Computed values

A tungsten substitutional on titanium (W_Ti) in orthorhombic N3NbTi2 (Immm) (10% W doping, -2% biaxial strain in the (010) plane) was studied in PBEsol, where its a-axis lattice constant equals 2.951 Å, its b equals 4.325 Å, its c equals 8.889 Å, its ⟨d⟩ from the doped site to its 6 NNs equals 2.136 Å and its ΔV_atom/V_atom equals 0.625 %.

Within optB86b-vdW, a (010)-oriented surface of orthorhombic Cd2HgTe3 (Imm2) (d_slab = 13.8 Å) is found to have an E_vac − E_VBM of 5.2 eV.

Within PBEsol, a (100)-oriented surface of tetragonal CaCu2Mg2 (I4/mmm) (d_slab = 8.3 Å) is found to have a work function of 3.6 eV.

Within PET-OMat-S (machine-learned potential), a neutral titanium-site vacancy (V_Ti) in tetragonal Mo3Ta2Ti (P4/mmm) (pure-element reservoirs, 24-atom supercell) is found to have a defect formation enthalpy ΔHf of 4.0 eV.

Within BEEF-vdW, a neutral lanthanum-on-aluminum antisite (La_Al) (4-fold site) in tetragonal Al2LaPd2 (P4/nmm) (30 atoms per supercell) is found to have a DOS near EF (about ±0.4 eV) of 0.714 states/eV per atom.

A (0001) slab of Ga2Mn2Si (around 10 Å in thickness, indices relative to the ordered structure's axes, outermost Ga exchanged for Al) was studied in HSE06, where its net magnetization equals 1.0 μ_B/atom.

A neutral magnesium-on-gallium antisite (Mg_Ga) in hexagonal FeGa3Mg2 (P6_3/mmc) (36 atoms per supercell) was studied in PBEsol+DMFT, where its largest local d moment surviving at long times in the paramagnet equals 0.960 μB and its maximum instantaneous local moment of a d shell equals 1.941 μB.

Te substituting for S (5-fold site) in Na2GeS3 (P21/c) (1 in 12) was studied in r²SCAN+D3(BJ), where its ΔE_sub equals 1.0 eV.